- monoclinic Sn2SiGe3 (Cm): GGA-PBEsol (remark: doubtful) density of states within about 0.2 eV of the Fermi level 0.026 states/eV per atom
- khatyrkite (Al2Cu), (100)-oriented surface, 12.0 Å film: r²SCAN (remark: doubtful) density of states within about 0.2 eV of the Fermi level 0.331 states/eV per atom
- Hf2SSe2Te (Pm): DFT-LDA density of states within about 0.2 eV of the Fermi level 0.103 states/eV per atom
- Ti2CN (P4/mmm), (110) surface, 8.5 Å film: GGA-PBEsol density of states within about 0.2 eV of the Fermi level 0.262 states/eV per atom
- trigonal TiTaNbC3(11-20) (P3m1), 4.6 Å film: GGA-PBE density of states within about 0.2 eV of the Fermi level 0.578 states/eV per atom
- tetragonal tungsten silicide(001), 7.8 Å film: optB88-vdW density of states within about 0.2 eV of the Fermi level 0.583 states/eV per atom
- orthorhombic Ta2W2Mo(010) (Fmm2), 4.6 Å film: r²SCAN (remark: doubtful) density of states within about 0.2 eV of the Fermi level 1.158 states/eV per atom
- B2 cobalt monoaluminide(110) (Pm-3m), 4.0 Å film: GGA-PBE density of states within about 0.2 eV of the Fermi level 1.432 states/eV per atom
- PdAu (R-3m), (11-20) surface, 5.7 Å film: GGA-PBE (remark: doubtful) density of states within about 0.2 eV of the Fermi level 1.036 states/eV per atom
- PtAl, (110) thin film, about 13 Å thick: GGA-PBEsol density of states within about 0.2 eV of the Fermi level 0.353 states/eV per atom
- monoclinic ordered TiSi1.5Ge0.5 (C2): optB88-vdW density of states within about 0.2 eV of the Fermi level 0.377 states/eV per atom
- tetragonal HfCd(110) (P4/nmm), 8.6 Å film: GGA-PBE density of states within about 0.2 eV of the Fermi level 0.771 states/eV per atom
- Ca2WN2 (C2/m): RPBE density of states within about 0.2 eV of the Fermi level 0.406 states/eV per atom
- cubic Al3Ag(111) (Pm-3m), 9.3 Å film: PBE+D3 density of states within about 0.2 eV of the Fermi level 0.358 states/eV per atom
- tetragonal InGa2Bi3 (I-4m2): GGA-PBE (remark: doubtful) density of states within about 0.2 eV of the Fermi level 0.140 states/eV per atom
- TaMo4, (0001) film, about 14 Å thick ({111} on the underlying cubic axes), with Re for the outermost Mo: GGA-PBEsol (remark: doubtful) density of states within about 0.2 eV of the Fermi level 0.706 states/eV per atom